Calculated properties

rev-vdW-DF2 gives Ir in place of one Mo atom 2.4 Å below the Si-terminated Mo3Si(110) surface a Δz of Ir from the topmost clean-surface atoms (positive outward) of -2.41 angstrom, an off-center displacement of Ir of 0.06 angstrom, a shortest Ir–Si distance of 2.47 angstrom, a shortest Ir–Mo distance of 2.55 angstrom, a net charge on iridium (Bader partitioning) of -1.14 e and a maximum displacement of the host atoms of 0.19 angstrom.
rev-vdW-DF2 gives one iridium atom replacing a host atom in the outermost atomic plane of the stepped (321) face of molybdenum a Δz of Ir from the topmost clean-surface atoms (positive outward) of -0.08 angstrom, an off-center displacement of Ir of 0.09 angstrom, a shortest Ir–Mo distance of 2.54 angstrom, a net charge on iridium (Bader partitioning) of -1.07 e and a maximum displacement of the host atoms of 0.09 angstrom.
rev-vdW-DF2 predicts that the Ir_Cu defect 2.5 Å below the Cu(110) surface has a Δz of Ir from the topmost clean-surface atoms (positive outward) of -2.43 angstrom, an off-center displacement of Ir of 0.04 angstrom, a shortest Ir–Cu distance of 2.52 angstrom, a net charge on iridium (Bader partitioning) of -0.55 e and a maximum displacement of the host atoms of 0.09 angstrom.